{"compound": "β-PbF2", "system": "H_i", "method": "the study of a defect (r2SCAN+rVV10, against HSE06's band edges)", "defect formation energy E_f (EF at midgap, most favorable chemical potentials) [eV]": 1.31}
{"compound": "Aurivillius-phase CaBi2Nb2O9", "method": "r²SCAN", "mean atomic volume [Å^3/atom]": 13}
{"compound": "KSnBr2F", "space_group": "No. 11", "method": "DD-RSH-CAM", "calculated fundamental gap at the DD-RSH-CAM level [eV]": 4.65}
{"compound": "Au4Ga3Sb3", "space_group": "P3m1", "system": "(01-12) surface", "method": "r²SCAN", "γ_surf [J/m2]": 0.5}
{"compound": "Zn2SnSiP4", "space_group": "No. 82", "method": "HSE", "calculated minimum direct band gap [eV]": 2.17, "calculated Eg^SOC [eV]": 1.91}
{"compound": "scheelite-type LuVO4", "space_group": "I41/a", "method": "r²SCAN", "volumetric mass density [g/cm^3]": 7.09, "decomposition energy ΔEd (compound minus competing phases) [meV atom⁻¹]": 21, "cohesive energy per atom [eV per atom]": 6.62, "experiment": "LuVO4 (zircon-type, I41/amd): density 6.266 g/cm³ (single crystal, 296 K, X-ray density, single-crystal X-ray diffraction)"}
{"compound": "BiSc2O2", "space_group": "I4/mmm", "system": "(101) surface", "method": "GGA-PBEsol", "work function Φ [eV]": 4.0}
{"compound": "Ag3AsS4", "space_group": "Pmn21", "method": "an optimally tuned hybrid with spin-orbit coupling", "calculated band gap [eV]": 1.7}
{"compound": "Ta4FeP", "space_group": "P4/mcc", "method": "r²SCAN", "ΔHf [eV per atom]": -0.4}
{"compound": "ruthenium tantalum oxide RuTaO4", "space_group": "No. 65", "method": "r²SCAN", "remark": "the magnetic order is undecided", "maximum magnetic moment on an individual atom [μB]": 0.65, "volume magnetization μ0M [T]": 0.00, "magnitude of the spin polarization at the Fermi level [%]": 0.00, "ferromagnetic stabilization energy relative to the lowest competing magnetic order [meV per magnetic atom]": 0.0}
{"compound": "LaGaGe2O7", "space_group": "P21/c", "method": "HSE", "calculated minimum direct band gap [eV]": 5.13}
{"compound": "cesium gallium oxide CsGaO2", "space_group": "No. 122", "method": "the study of doping limits (r2SCAN, against HSE06's band edges)", "p-type Fermi-level pinning energy above the valence-band maximum [eV]": 0.72, "n-type doping limit below the CBM [eV]": 0.70}